Calculated properties

In3Ga2As5 (space group P4/mmm) | DFT-PBEsol | calculated band gap 0.00 eV
Zn2Cd2S2SeTe (space group Fmm2) | hybrid DFT (HSE06) | calculated band gap 1.73 eV
Lu2AlNbO7 (space group Cm), +1.6% biaxial strain in the (001) plane, other dimensions held | HSE06@PBE | calculated band gap 6.03 eV
Co2Ga2Ge (space group P-3m1), +2% biaxial strain in the (0001) plane | N12 | calculated band gap 0.00 eV
Zr4Co2NiZn (space group R-3m) | HSE03 | calculated band gap 0.00 eV
C18H12N4 (space group P-1) | HSE06+D3 | calculated band gap 2.34 eV
high-temperature GeS2 | SOGGA | calculated band gap 2.30 eV [experimental value: GeS2 (phase not stated): band gap = 3.4 eV]
Pr2Zr2O5S2 (space group I4/mmm), -1.5% biaxial strain in the (001) plane | hybrid DFT (HSE06) | calculated band gap 2.82 eV
Sn3SSe3Te2 (space group P3m1) | TM | calculated band gap 0.00 eV
SiGe (space group P-4m2), +0.5% biaxial strain in the (100) plane | B3LYP | calculated band gap 1.64 eV [experimental value: Si0.5Ge0.5 (alloy, amorphous): optical gap = 1.45 eV (film, hydrogenated a-Si,Ge:H, about 50 at.% Ge, glow discharge, Tauc plot)]
CdCu2ZnO4 (space group Cmmm) | hybrid DFT (HSE06) | calculated band gap 0.00 eV
Ca4CuO5 (space group I4/m), on the lattice of Ca4AgO5 | PBEsol+DMFT | calculated band gap 4.06 eV